Calculated properties

HSE06 predicts that monoclinic KHICl (Pm, #6) has a calculated bandgap in the monolayer limit of 5.35 eV. HSE06 predicts that F substituting for O in tetragonal KNa₂O₂H (I4mm, #107) (site 2a at 0 0 0.36) (remark: further charges may be stable) has a transition level ε(1+/1−) measured from the VBM of 3.77 eV and a transition level ε(1+/1−) measured down from the CBM of 0.07 eV. r2SCAN predicts that the (100) L21 AlZrNi₂ surface (outermost layer half a layer of Ni, subsurface ZrAl) has an outward shift δz of outer Ni atoms with respect to mid-slab of -0.29 Å. HSE06 predicts that the (100) surface of La3Au3Bi4 (I-43d) (ending in 2 Bi over La2Au2, from the bulk band edges) has a VBM depth below vacuum of 4.44 eV. r2SCAN predicts that a hole trapped by its own lattice distortion in monoclinic Ga₂Sr₃P₄ (C2/c, #15) (remark: no self-trapped carrier was found) has an E_trap of 0.00 eV. HSE06 predicts that the (111) B20 OsSi surface (outermost layer half a layer of Os, subsurface 3 Si, from the bulk band edges) has a VBM depth below vacuum of 4.87 eV. r2SCAN predicts that the (010) orthorhombic CaB₃O₆H surface (Pna2₁, #33) (outermost layer OH, subsurface O, from the bulk band edges) has a VBM depth below vacuum of 7.34 eV. r2SCAN with HSE06 band edges predicts that the Ti self-interstitial in trigonal SnTi₂O₆ (P-31m, #162) (remark: further charges may be stable) has a PL FWHM (300 K, hole capture, initial charge +3) of 0.64 eV.